Simulation summary

## wurtzite aluminum nitride, lithium substitutional on aluminum, neutral charge state, spin moment 2 μ_B, orientationally averaged
PBEsol (partly with r2SCAN force constants) + T-matrix and Boltzmann transport results
remark: the same calculation in r2SCAN missed its lab check; leaves out scattering by the defect's spin or reorientation; the change in the bonds probably reaches beyond the atoms calculated; rough, as its electronic state depends on the k-points; sensitive to a small gap between the defect's levels
number density of defects degrading the 300 K lattice thermal conductivity by 10%: 5e+18 cm^-3
number density of defects degrading the 300 K lattice thermal conductivity by 50%: 6.3e+19 cm^-3